[RPBE//rev-vdW-DF2] reaction Ru(acac)3* → Ru(CH3C(O)CHC(CH2)O)(acac)2* + H* on Ru(0001) precovered with 5.0 O per nm², 1.59 nm² cell, acac: acetylacetonate: ΔETS relative to the clean surface (gas-phase reference for both) = 0.84 eV
[RPBE//rev-vdW-DF2] ALD surface step H2* + F* → HF* + H* on Mo(110) with 10.7 nm⁻² of preadsorbed F, surface cell area 1.12 nm² (remark: the layer has a lower arrangement that the search missed; the clean surface's value is doubtful): ΔETS relative to the clean surface (gas-phase reference for both) = 0.82 eV